DFT results

At the optB88-vdW//r2SCAN+rVV10 level, the reaction Ru(EtCp)2 → C14H17Ru* + H* (by C-H scission, and then H2O leaves to the gas; Ru(EtCp)2 = bis(ethylcyclopentadienyl)ruthenium) at a full inhibitor layer of acetic acid (bound by AcOH + OH* → C2H3O2* + H2O; 5.7 per nm²), less one molecule per cell, on native oxide of Co metal (wurtzite CoO(0001) model, 5.7 bridging OH groups per nm²) (1.40 nm² supercell) (remark: not checked against measurements; this method nearly closes the oxide's gap) shows a transition-state energy (relative to the separated reactants) of 0.62 eV, an activation barrier (from the adsorbed state) of 1.62 eV, a shift of the transition-state energy by the inhibitor (inhibited less uninhibited surface, each at its best site) of 0.65 eV, a reaction energy (from the separated reactants to the adsorbed products) of 0.49 eV and a reaction energy (from the separated reactants to the separated products) of 1.66 eV.

According to B3LYP-D4/C-PCM, the second intermediate in the aqueous cleavage of the Si-C bond of SiF3-CH3 (a cluster model of a low-k organosilicate) by HF2⁻ (3 further explicit waters, etchant at 1 mol/L, associative path; at this point: adduct) has a Si-C distance (bond to the leaving group) of 1.908 Å.

At the DFT (r2SCAN) level, the F–vacancy complex in Pt (Fm-3m) (F adjacent to 12 Pt) (remark: run without spin, though r2SCAN would give the crystal moments) shows a vibrational energy ħω of F in the fixed host (lowest of three modes) of 17 meV, a vibrational energy ħω of F in the fixed host (middle of three modes) of 17 meV and a vibrational energy ħω of F in the fixed host (highest of three modes) of 17 meV.

At the DFT (r2SCAN) level, the tetragonal P42/nmc phase of HfO2 in which zirconium replaces 75% of the cations and fills consecutive cation planes normal to the polar phase's a axis one at a time (unstrained Zr24Hf8O64 supercell) shows a shortest edge of the pseudocubic cell of 5.084 Å, a middle edge of the pseudocubic cell of 5.084 Å and a longest edge of the pseudocubic cell of 5.220 Å.